Compound & Symmetry & Case & Functional & Remark & Result & measured \\
\hline
Ca$_{2}$OsBiO$_{6}$ & R$\bar{3}$, #148 & ε$_{biax}$ = -3% in the (0001) plane & HSE12 & doubtful: the result may have an error that comes from the set-up or the analysis & absorption edge at α = 10 μm⁻¹ 3.124 eV; R at 589 nm 17.50 %; n at 589 nm 2.439; imaginary refractive index (589 nm) 0.000; n at 193 nm 1.984; imaginary refractive index (193 nm) 0.988 & - \\
CuGa$_{2}$PSe$_{2}$ & I$\bar{4}$m2, #119 & - & r2SCAN & - & absorption edge at α = 10 μm⁻¹ 1.931 eV; R at 589 nm 30.00 %; n at 589 nm 3.307; imaginary refractive index (589 nm) 0.590; n at 193 nm 2.136; imaginary refractive index (193 nm) 2.346 & - \\
CsVBr$_{6}$ & F$\bar{4}$3m, #216 & - & PBEsol & - & absorption edge at α = 10 μm⁻¹ 0.785 eV; n at 193 nm 1.914; imaginary refractive index (193 nm) 0.197 & - \\
Sc$_{3}$AlO$_{6}$ & R3, #146 & - & evGW0@r2SCAN & - & absorption edge at α = 10 μm⁻¹ 7.471 eV; R at 589 nm 9.452 %; n at 589 nm 1.888; imaginary refractive index (589 nm) 0.000; n at 193 nm 2.209; imaginary refractive index (193 nm) 0.000 & - \\
Y$_{2}$Se$_{3}$ & P$\bar{3}$m1, #164 & under +0.75% shear between [1$\bar{1}$00] and [0001] & PBEsol & - & absorption edge at α = 10 μm⁻¹ 2.143 eV; R at 589 nm 33.93 %; n at 589 nm 3.736; imaginary refractive index (589 nm) 0.436; n at 193 nm 1.578; imaginary refractive index (193 nm) 2.209 & - \\
AgCNTe & Pnnm, #58 & - & r2SCAN & - & absorption edge at α = 10 μm⁻¹ 3.033 eV; R at 589 nm 18.31 %; n at 589 nm 2.495; imaginary refractive index (589 nm) 0.032; n at 193 nm 1.683; imaginary refractive index (193 nm) 0.929 & - \\
ScGeNO2 & Imma & on the lattice of ScTiNO2 & HSE06 & - & absorption edge at α = 10 μm⁻¹ 3.796 eV; R at 589 nm 17.03 %; n at 589 nm 2.405; imaginary refractive index (589 nm) 0.013; n at 193 nm 2.474; imaginary refractive index (193 nm) 1.258 & - \\
Cs$_{2}$MnF$_{6}$ & P$\bar{3}$m1, #164 & - & PBEsol & - & absorption edge at α = 10 μm⁻¹ 4.085 eV; R at 589 nm 8.116 %; n at 589 nm 1.797; imaginary refractive index (589 nm) 0.000; n at 193 nm 0.779; imaginary refractive index (193 nm) 0.066 & - \\
Sr$_{3}$PbSn$_{2}$O$_{9}$ & P$\bar{3}$m1, #164 & - & PBEsol & - & absorption edge at α = 10 μm⁻¹ 3.571 eV; R at 589 nm 15.27 %; n at 589 nm 2.247; imaginary refractive index (589 nm) 0.253; n at 193 nm 2.383; imaginary refractive index (193 nm) 1.150 & - \\
Al2SiO5 & Pnnm & at 8 GPa & r2SCAN & - & absorption edge at α = 10 μm⁻¹ 8.395 eV; R at 589 nm 5.678 %; n at 589 nm 1.626; imaginary refractive index (589 nm) 0.000; n at 193 nm 1.794; imaginary refractive index (193 nm) 0.022 & Al2SiO5 (andalusite, Pnnm) at ambient pressure: refractive index 1.64 (approximate average index) \\
CsKGe2Sb2 & P3m1 & - & SCAN0 & - & absorption edge at α = 10 μm⁻¹ 2.323 eV; R at 589 nm 32.36 %; n at 589 nm 3.627; imaginary refractive index (589 nm) 0.203; n at 193 nm 1.231; imaginary refractive index (193 nm) 2.363 & - \\
Pb$_{2}$HgO$_{2}$Cl$_{2}$ & C2/m, #12 & under biaxial strain of +2.4% in the (010) plane, other dimensions fixed & r2SCAN+rVV10 & - & absorption edge at α = 10 μm⁻¹ 3.512 eV; R at 589 nm 16.36 %; n at 589 nm 2.358; imaginary refractive index (589 nm) 0.000; n at 193 nm 2.148; imaginary refractive index (193 nm) 1.219 & - \\